Simulation summary

| compound | symmetry | system | method | remark | result |
|---|---|---|---|---|---|
| AuIn$_{4}$Pd$_{5}$ | P4/mmm | Cu-on-Au substitution, 1 in 4 | GGA-PBEsol | - | N(E) within ~0.4 eV of E$_{F}$ 0.345 states/eV per atom |
| Ge$_{3}$Ir$_{4}$ScSr$_{2}$ | P$\bar{4}$m2 | Sb-on-Ge substitution (4-fold site), 1 in 12 | r2SCAN+D3(BJ)-ATM | - | N(E) within ~0.4 eV of E$_{F}$ 0.344 states/eV per atom |
| CsCl-type RuV | - | Cr-on-vanadium substitution, 25% Cr | GGA-PBEsol | - | N(E) within ~0.4 eV of E$_{F}$ 1.292 states/eV per atom; spin polarization near E$_{F}$ 27.37 %; total spin magnetic moment of the cell 3.411 μB; maximum atom-resolved spin moment 2.360 μB |
| IrPtSc$_{2}$ | Cmmm | neutral Pt vacancy, 32-atom cell | HISS | - | N(E) within ~0.4 eV of E$_{F}$ 0.302 states/eV per atom |
| Ge$_{3}$Si$_{3}$Y$_{4}$ | Cm | - | GGA-PBEsol | - | N(E) within ~0.4 eV of E$_{F}$ 0.340 states/eV per atom; ΔE$_{mix}$ vs. Immm Y$_{2}$Ge$_{3}$ and Immm Y$_{2}$Si$_{3}$ 5.079 meV atom⁻¹ |
| Co$_{2}$La$_{4}$Mg$_{3}$ | P2/m | - | AM05 | - | N(E) within ~0.4 eV of E$_{F}$ 0.955 states/eV per atom |
| D019 InTi$_{3}$ | - | Hf-on-Ti substitution, 1 in 18 | r2SCAN meta-GGA | - | N(E) within ~0.4 eV of E$_{F}$ 1.108 states/eV per atom |
| F$_{6}$InPt | P$\bar{1}$ | neutral interstitial Li, 32-atom cell | SCAN+rVV10 | - | N(E) within ~0.4 eV of E$_{F}$ 0.323 states/eV per atom |
| NbSe$_{5}$ | - | two-dimensional (2D) nanosheet | r2SCAN-L | - | N(E) within ~0.4 eV of E$_{F}$ 0.333 states/eV per atom |
| BaCuMg | P4/nmm | neutral Cu vacancy, 24-atom cell | WC | doubtful: it relaxed to a cell whose proportions differ from the given one's by over 8% | N(E) within ~0.4 eV of E$_{F}$ 0.727 states/eV per atom |
| AgZn$_{2}$Zr$_{3}$ | P4/mmm | neutral Ag-on-Zr antisite defect (13-fold site), 24-atom cell | r2SCAN meta-GGA | - | N(E) within ~0.4 eV of E$_{F}$ 0.713 states/eV per atom |
| MgY$_{3}$Zn$_{4}$ | R$\bar{3}$m | neutral Zn vacancy (8-fold site), 32-atom cell | r2SCAN meta-GGA | - | N(E) within ~0.4 eV of E$_{F}$ 0.625 states/eV per atom |
| Al$_{3}$As$_{8}$B$_{4}$In | Cm | - | GGA-PBEsol | doubtful: it relaxed to a cell whose proportions differ from the given one's by over 8% | N(E) within ~0.4 eV of E$_{F}$ 0.109 states/eV per atom |
| GaRh$_{6}$V | P4/mmm | Ru-on-Rh substitution (next to 8 Rh and 4 V), 1 in 24 | r2SCAN meta-GGA | - | N(E) within ~0.4 eV of E$_{F}$ 0.851 states/eV per atom |
| Na$_{2}$NiO$_{4}$Pd | P2/m | Cu-on-Pd substitution, 25% Cu | GGA-PBEsol | doubtful: two programs disagree under PBEsol | N(E) within ~0.4 eV of E$_{F}$ 0.310 states/eV per atom; total spin magnetic moment of the cell 7.821 μB |
| Ti5Ru6Al | Immm | neutral Ti vacancy (site 1 of 3), 24-atom cell | r2SCAN meta-GGA | - | N(E) within ~0.4 eV of E$_{F}$ 0.563 states/eV per atom |